Calculated properties

## ScGeSb3Te7 (space group #156), neutral vacancy on the Te sublattice (site 4 of 7), vs. pure elements, 36 atoms/cell
hybrid DFT (HSE06) results
remark: doubtful: it includes the strain energy of another functional's geometry
formation energy: 1.48 eV

## Mn3V6Ti2Zr (space group #71)
DFT (r2SCAN) results
mean distance from Zr to its 14 nearest neighbours: 2.827 Å

## Pt2Si3 (space group #194), Au replacing Si (4-fold site), sublattice concentration 1/18
hybrid DFT (HSE06) results
remark: doubtful: it includes the strain energy of another functional's geometry
substitution energy: 1.09 eV

## Ni3Pd2GeSi3 (space group #38)
optB88-vdW results
density of states within about 0.4 eV of the Fermi level: 0.355 states/eV per atom

## Ba3Ga4Si2 (space group C2/m)
SOGGA results
density of states within about 0.4 eV of the Fermi level: 0.509 states/eV per atom

## AlBP2 (space group #31), (100) facet, d_slab = 15.5 Å
HISS results
calculated band gap: 2.23 eV

## VCaF5 (space group #15), Cl replacing F (site 3 of 3), sublattice concentration 1/20
DFT (PBEsol) results
calculated gap between filled and empty levels: 0.000 eV

## Co6Nb6Ta (space group #166), (10-11) facet, d_slab = 12.6 Å
hybrid DFT (HSE06) results
work function: 4.16 eV